First-principles data

r²SCAN+rVV10 gives InAu2Mg7 (space group I4/mmm, tetragonal) a K0 of 56 GPa.
r²SCAN+U predicts that Li2CoC2O6 (space group P21/c, monoclinic) has a volume per atom of 10 Å³ per atom.